formula & case & theory & remark & d_avg of the bonds involved in the stretching mode [angstrom] \\
\hline
a-InGaZnO4 terminated by OH at an areal density of 6.9 nm⁻² & band of the Ga-O stretch of O bonded to Ga and Si (mixed with the antisymmetric Si-Cl stretch of Cl bonded to Si; one mode per cell) at the reacting site before the step O-H* + O-Si(SiCl3)Cl2* → (O)2Si(SiCl3)Cl* + HCl (earlier: Si2Cl6 binds at O-H and loses Cl as HCl; SiCl3 = trichlorosilyl), cell area 1.2 nm² & rev-vdW-DF2 & one small patch, and a learned potential made the glass & 1.830 \\
bare Ag(111) & band of the symmetric C-H stretch of CH3 bonded to N (2 modes per cell) at the reacting site after the step SiMe3(NMe2) → SiMe3* + NMe2*, 1.2 nm² cell & rev-vdW-DF2 & the product may have lower forms & 1.110 \\